1. Pb2SnS2Se (Pm), P substituting for S (site 4 of 4), 1 in 8: MACE-MPA-0 (machine-learned potential) ΔE_sub 1.5 eV
2. Ru₄CuAl₅, (110)-oriented film, around 9 Å thick, {310} surface in the parent cubic setting: GGA-PBEsol electronic DOS in a window of about ±0.2 eV centered on the Fermi energy 0.702 states/eV per atom
3. ScPt2Zn (I4/mmm), neutral Zn vacancy, 32-atom cell, from the pure elements: r²SCAN+rVV10 E_form 1.5 eV
4. ordered InP₀.₂₅As₀.₇₅ (Pmn2₁), (100) surface plane, d_slab = 6.4 Å: HSE theoretical band-gap energy 1.1 eV
5. Au₂CuSn (R3m), Pt-on-Au substitution (10-fold site), 1 out of 16: r²SCAN a-axis length 4.353 Å, lattice parameter c 13.77 Å, average distance from the dopant site to its 10 nearest neighbors 2.796 Å, relative change in mean atomic volume -0.553 %
6. HfNb₅C₄ (P1̄), neutral C monovacancy (next to 2 Hf and 4 Nb), 30-atom supercell, referenced to the pure elements: PET-OMat-S (machine-learned potential) E_form 1.5 eV
7. ordered Ta₀.₅Nb₀.₅Ge₂ (C2/m), (110) surface plane, d_slab = 9.4 Å: r²SCAN electronic DOS in a window of about ±0.2 eV centered on the Fermi energy 0.508 states/eV per atom
8. ordered GaAs₀.₃₇₅Sb₀.₆₂₅ (P1), neutral Ga monovacancy (site 6 of 8), 32-atom supercell: MS-B86bl electronic DOS in a window of about ±0.4 eV centered on the Fermi energy 0.222 states/eV per atom